First-principles data

1. orthorhombic PtSi [Pnma, orthorhombic], (010) surface, 7.3 Å thick film: GGA-PBE E_vac − EF 4.9 eV [measured: PtSi (Pnma): work function = 4.97 eV]
2. Fe₄AlGaO₈ [F4̄3m, cubic]: PBE+U magnetic moment per atom 1.3 Bohr magnetons per atom
3. ZrNiAl-type YPdAl, (101̄0) surface, 18.6 Å thick film: PET-MAD-S 1.6 (machine-learned potential) specific surface energy 1.5 J/m2
4. RuAl₂Co [Fm3̄m, cubic], (110) surface, 4.1 Å thick film: GGA-PBE E_vac − EF 4.9 eV
5. Bi₂MnFeO₆ [R3, rhombohedral]: GGA-PBEsol (remark: doubtful) density of electronic states g(E) within roughly 0.4 eV on either side of the Fermi level 0.344 states/eV per atom, spin polarisation near the Fermi level -89.34 %
6. TiNbGe2Si2 [F222], (110) surface, 4.2 Å film: GGA-PBEsol average nearest-neighbor distance ⟨dNN⟩ 2.550 Å, film thickness measured between the outermost atomic centers 2.993 Å, separation of the closest pair of atoms 2.513 Å
7. thortveitite-type Mg₂As₂O₇, neutral interstitial oxygen (Oᵢ), cell size N_atoms = 33: LDA (remark: doubtful) calculated largest eigenvalue gap in the neighborhood of the Fermi level 1.435 eV
8. BN, aluminum substitutional on boron (Al_B) in a sheet, 1 out of 16: RPBE (remark: doubtful) ionization potential 5.8 eV
9. zinc-blende SiGe: SCAN mean atomic volume 21 Å³/atom
10. Sc2AlN3 [I4/mmm], (001) surface, 13.0 Å film: GGA-PBEsol ionization potential 3.1 eV
11. sinoite (Si₂N₂O): HSE06@PBE calculated largest eigenvalue gap in the neighborhood of the Fermi level 6.503 eV, calculated energy of the lowest unoccupied state relative to the highest occupied state 6.503 eV
12. BiSb [P2/c, monoclinic]: PET-MAD-S 1.6 (machine-learned potential) mean atomic volume 34 Å³/atom